r²SCAN run on FeCo (R-3m), (01-12) face finished: surface energy γ = 2.28 J m-2
PBE0 run on TlBiF4 (P21/m) finished: average volume per atom = 16.9 Å^3/atom